CaAs₂O₄ in I4/mmm / DFT (PBEsol) (remark: doubtful: two programs disagree under PBEsol) / formation energy from the elements: -1.66 eV per atom
CoPdSi in P4/nmm / HSE06 hybrid DFT (remark: doubtful: it includes the strain energy of another functional's geometry) / formation energy from the elements: -0.44 eV per atom
CeSb₅ in C2/m / HSE06 hybrid DFT (remark: doubtful: it includes the strain energy of another functional's geometry) / formation energy from the elements: -0.27 eV per atom
As4GeS8 in F-43m / DFT-LDA / formation energy from the elements: -0.25 eV per atom